Simulation summary

When orthorhombic ordered Ta₀.₅Nb₀.₅N (Pmma) (1/1 superlattice) is calculated with PBEsol, the DOS within ~0.4 eV of E_F is 0.196 states/eV per atom, the G_H is 220.3 GPa, the polycrystalline Young's modulus (Hill) is 547.1 GPa, the Poisson's ratio (Voigt–Reuss–Hill average) is 0.242, the longitudinal wave speed c_L in a polycrystal is 7.339 km s⁻¹ and the polycrystalline transverse sound velocity is 4.283 km s⁻¹.